Computed values

* Ag3 Al4 Au1 O8 (Imm2, #44): revTPSS (remark: doubtful: it includes the strain energy of another functional's geometry) mixing energy relative to AgAlO2 and AuAlO2 in the P63/mmc structure -7.474 meV/atom